compound; functional; remark; binding energy for neutral pair from neutral constituents (> 0 is attractive) [eV]
Hf on Mo's site beside an adatom of H in free-standing monolayer 2H-MoS2; r²SCAN+rVV10; "the same atoms are lower as another defect; not checked against measurements"; 1.41